Calculated properties

Zn atom inserted into amorphous Ni55W45, relaxed from the largest voids, mean over sites
functional: r2SCAN
remark: not checked against measurements; a learned potential made the glass; other atoms move most in some hops
insertion energy at the transition state of the easiest hop, with respect to bulk Zn: 1.95 eV

V atom inserted into amorphous Ru50Ti50, relaxed from the largest voids, mean over sites
functional: r2SCAN
remark: not checked against measurements; a learned potential made the glass; other atoms move most in some hops
insertion energy at the transition state of the easiest hop, with respect to bulk V: 1.31 eV

K atom inserted into amorphous Ru80P20, relaxed from the largest voids, mean over sites
functional: RPBE on r2SCAN geometries
remark: not checked against measurements; a learned potential made the glass; a lower path may be missing
insertion energy at the transition state of the easiest hop, with respect to bulk K: 5.90 eV

an extra Al atom in amorphous Ta36Si14N50, relaxed from the largest voids, mean over sites
functional: PBEsol on r2SCAN geometries
remark: the same calculation in r2SCAN missed its lab check; a learned potential made the glass; the glass settled further at some sites; an estimate, as the glass settled further at some sites; single hops understate the barrier to diffusion
insertion energy at the transition state of the easiest hop, with respect to bulk Al: 0.78 eV

Mg atom inserted into amorphous Ti35Al15N50, relaxed from the largest voids, mean over sites
functional: PBEsol on r2SCAN geometries
remark: the same calculation in r2SCAN missed its lab check; a learned potential made the glass; an estimate, as the glass settled further at some sites; single hops understate the barrier to diffusion
insertion energy at the transition state of the easiest hop, with respect to bulk Mg: 1.23 eV

Ag atom inserted into amorphous TaN, relaxed from the largest voids, mean over sites
functional: RPBE on r2SCAN geometries
remark: the same calculation in r2SCAN missed its lab check; a learned potential made the glass; the glass settled further at some sites; an estimate, as the glass settled further at some sites; single hops understate the barrier to diffusion
insertion energy at the transition state of the easiest hop, with respect to bulk Ag: 4.45 eV

Si atom inserted into amorphous Ru80P20, relaxed from the largest voids, mean over sites
functional: r2SCAN
remark: not checked against measurements; a learned potential made the glass; some hops end in hardly any well; other atoms move most in some hops
insertion energy at the transition state of the easiest hop, with respect to bulk Si: 0.24 eV

an extra In atom in amorphous Ru50Zr50, relaxed from the largest voids, mean over sites
functional: r2SCAN
remark: not checked against measurements; a learned potential made the glass; a lower path may be missing; some hops end in hardly any well
insertion energy at the transition state of the easiest hop, with respect to bulk In: 1.63 eV

Ta atom inserted into amorphous Ni50Ta50, relaxed from the largest voids, mean over sites
functional: PBEsol on r2SCAN geometries
remark: not checked against measurements; a learned potential made the glass; some hops don't start from their lowest state
insertion energy at the transition state of the easiest hop, with respect to bulk Ta: 2.32 eV

an extra Bi atom in amorphous Ru72B28, relaxed from the largest voids, mean over sites
functional: PBEsol on r2SCAN geometries
remark: not checked against measurements; a learned potential made the glass; some hops end in hardly any well
insertion energy at the transition state of the easiest hop, with respect to bulk Bi: 4.87 eV

an extra Y atom in amorphous Zr41Si11N48, relaxed from the largest voids, mean over sites
functional: r2SCAN
remark: this method missed its lab check; a learned potential made the glass; other atoms move most in some hops; an estimate, as the glass settled further at some sites; single hops understate the barrier to diffusion
insertion energy at the transition state of the easiest hop, with respect to bulk Y: 0.81 eV

an extra Ti atom in amorphous TaN, relaxed from the largest voids, mean over sites
functional: PBEsol on r2SCAN geometries
remark: the same calculation in r2SCAN missed its lab check; a learned potential made the glass; an estimate, as the glass settled further at some sites; single hops understate the barrier to diffusion
insertion energy at the transition state of the easiest hop, with respect to bulk Ti: 0.24 eV

an extra Bi atom in amorphous W2C, relaxed from the largest voids, mean over sites
functional: RPBE on r2SCAN geometries
remark: the same calculation in r2SCAN missed its lab check; a learned potential made the glass; an estimate, as the glass settled further at some sites; other atoms move most in some hops; single hops understate the barrier to diffusion
insertion energy at the transition state of the easiest hop, with respect to bulk Bi: 5.98 eV

Ga atom inserted into amorphous Ta40W35Si25, relaxed from the largest voids, mean over sites
functional: r2SCAN
remark: this method missed its lab check; a learned potential made the glass; other atoms move most in some hops; some hops don't start from their lowest state; an estimate, as the glass settled further at some sites; the glass settled further at some sites; single hops understate the barrier to diffusion
insertion energy at the transition state of the easiest hop, with respect to bulk Ga: 1.89 eV

Bi atom inserted into amorphous Ni60Nb40, relaxed from the largest voids, mean over sites
functional: r2SCAN
remark: not checked against measurements; a learned potential made the glass; some hops end in hardly any well
insertion energy at the transition state of the easiest hop, with respect to bulk Bi: 3.48 eV